In the lab, unstrained TiSi (Pnma) shows a band gap of 0 eV (metallic, no gap). AM05 predicts that titanium monosilicide (TiSi) [P4/mmm] (lattice parameters set to TiAl values) has a computed energy gap of 0.00 eV.

r2SCANh gives AgCuGa₂O₄ [P6̄m2] ((0001)-plane biaxial strain: -3.6%, cell clamped out of plane) a computed energy gap of 1.67 eV.

As measured, Bi2SeTe2 (R-3m) has a band gap of 0.3 eV (n-type). GW (G₀W₀@r2SCAN) predicts that kawazulite (Bi₂SeTe₂) (uniaxially strained by -3% along [11̄00]) has a computed energy gap of 0.73 eV.

BEEF-vdW gives Ag₄Cl₂CuN [Immm] a computed energy gap of 0.00 eV.

HSE06 hybrid DFT predicts that As₃Ga₃NSb [Amm2] (lattice parameters set to Ga₃AlNAs₃ values) has a computed energy gap of 0.00 eV.

DD-PBE0 gives Br₂Cd₃ClSb [Pm] a computed energy gap of 1.83 eV.

HSE06 hybrid DFT gives ordered GaP₀.₄As₀.₄Sb₀.₂ [R3m] (at 6 gigapascals) a computed energy gap of 0.79 eV.

rev-vdW-DF2 predicts that IrAlO4 [I41md] has a computed energy gap of 0.00 eV.